## atomic I overlayer on the Co-Si co-terminated (110) face of CoSi₂, simulation cell of 1.21 nm² in the surface plane
harmonic free energies on rev-vdW-DF2 results
remark: not checked against measurements; rough, and ignores reactions; a lower bound, as no denser layer was counted
steady coverage at thermodynamic equilibrium under 10 Pa I2 at 200 °C: 7.4 per nm²
steady coverage at thermodynamic equilibrium under 10 Pa I2 at 300 °C: 7.4 per nm²

## atomic I adlayer on the Mo/Si-terminated (110) surface of tetragonal MoSi₂, simulation cell of 1.25 nm² in the surface plane
harmonic free energies on rev-vdW-DF2 results
remark: not checked against measurements; rough, and ignores reactions
steady coverage at thermodynamic equilibrium under 10 Pa I2 at 200 °C: 5.6 per nm²
steady coverage at thermodynamic equilibrium under 10 Pa I2 at 300 °C: 5.6 per nm²
steady coverage at thermodynamic equilibrium under 10 Pa I2 at 400 °C: 5.6 per nm²